[ωB97M-V//ωB97X-D3(BJ)] an intermediate of the gas-phase insertion RhCl3 + SiH2 → Rh(SiH2Cl)Cl2, singlet, with both the old and the new bonds (remark: not checked against measurements; a ground state's spin is unsure): relative enthalpy ΔH at 298 K (isolated reactants taken as zero) = -404.3 kJ/mol
[harmonic transition-state theory on optB88-vdW//rev-vdW-DF2] the reaction PH2* → PH* + H* on Mo/N-terminated β-Mo2N(001) (remark: the same calculation in rev-vdW-DF2 missed its lab check on barriers; the saddle is mainly another motion than the bond's breaking): base-10 logarithm of the forward reaction rate constant in s⁻¹ at 200 °C = 12.3, base-10 logarithm of the forward reaction rate constant in s⁻¹ at 300 °C = 12.4, base-10 logarithm of the forward reaction rate constant in s⁻¹ at 400 °C = 12.4
[HSE06 + Boltzmann transport with a constant mean free path] orthorhombic Lu2AlSi2 [Immm], r2SCAN structure, axes a < b < c (remark: the same calculation in r2SCAN missed its lab check; so anisotropic that a polycrystal's value can lie far from the mean): ordinary R_H at 295 K (H ∥ a, low-field limit, negative if electron-like) = 4.38 ×10⁻¹⁰ m³/C, ordinary R_H at 295 K (H ∥ b, low-field limit, negative if electron-like) = 5.55 ×10⁻¹⁰ m³/C, ordinary Hall coefficient R_0 in the low-field limit (T = 295 K, H ∥ c, negative for electrons) = 2.39 ×10⁻¹⁰ m³/C, orientationally averaged weak-field ordinary Hall coefficient at 295 K = 4.11 ×10⁻¹⁰ m³/C
[scalar-relativistic PBE0] isolated neutral F–Zn atom pair, lowest electronic state found, head-on collision, by centre-of-mass energy (remark: not checked against measurements): classical turning point at 1 eV = 1.369 Å, classical turning point at 3 eV = 1.311 Å, classical turning point at 10 eV = 1.190 Å, classical turning point at 30 eV = 1.027 Å, classical turning point at 100 eV = 0.806 Å, classical turning point at 300 eV = 0.592 Å
[r²SCAN+rVV10] Bi_4/(2×2)-O/Ru(0001) (θ_O = 0.25 ML, O at hcp sites), lowest heaped or upright form (remark: the slab's magnetism may be an artefact): shortest Bi-Bi distance in the cluster = 3.01 Å, nearest-neighbor distance to a surface Ru atom = 2.74 Å, overall charge state of the cluster from Bader charge analysis = 0.89 e, net Hirshfeld spin moment of the cluster = 0.0 Bohr magnetons, E_adh, frozen free-cluster reference (positive = bound) = 7.73 eV
[r²SCAN+rVV10] non-crystalline SiO2 with 4.1 surface OH groups per square nanometer, reaction [C5H7O2]* + MoF6 → F* + [C5H7O2]MoF5* at a full inhibitor layer of acetylacetone (enol) (bound by Hacac → C5H7O2* + H*; 0.7 per nm²), 1.45 nm² cell (remark: an unconfirmed saddle; one patch of a glass that a learned potential made; the slab has a lower form): Bader partial charge on the reacting Si atom in the transition-state structure = 3.37 e, Bader partial charge on the reacting O atom in the transition-state structure = -1.16 e, Bader partial charge on the reacting Mo atom in the transition-state structure = 3.14 e, Bader partial charge on the reacting F atom in the transition-state structure = -0.82 e
[PBE0-D3(BJ)//ωB97X-D3(BJ)] gas-phase MoBr(CO) fragmentation yielding MoBr and CO (remark: not checked against measurements): BDE at 0 K = 1.54 eV
[r²SCAN+rVV10] 3-layer stack of GaS in AbbA BccB CbbC stacking, sites lettered from the bottom, anions in capitals: van der Waals gap between the facing atomic planes of layers 1 and 2 from the bottom = 3.183 Å, van der Waals gap between the facing atomic planes of layers 2 and 3 from the bottom = 3.207 Å